We ran r2SCAN+rVV10 on the reaction Ga-O + H2O → Ga-OH + H-O of one molecule with one Ga-O bond in amorphous-phase Ga2O3 (encounter complex before reaction at one 1.89 Å bond selected for a low-lying TS, attacked Ga centre with 5 O ligands, departing O linked to 3 Ga at 103° and 118° to that bond) (remark: a learned potential made the glass; other bonds change too) and found that its Bader charge of the attacked Ga is 1.96 e, its Bader charge of the leaving O is -1.26 e, its Bader charge of the molecule's O is -1.31 e and its Bader charge of the transferred H is 0.66 e. We ran r2SCAN+rVV10 on the reaction Ga-O + HF → Ga-F + H-O of one molecule with one Ga-O bond in amorphous-phase InGaZnO4 (at one 1.92 Å bond picked as typical, with the attacked Ga bonded to 5 O, and the leaving O to 1 Ga, 2 Zn and 1 In at angles of 102°, 105° and 109° to the bond, before the molecule comes) (remark: a learned potential made the glass) and found that its Bader charge of the attacked Ga is 1.93 e and its Bader charge of the leaving O is -1.27 e.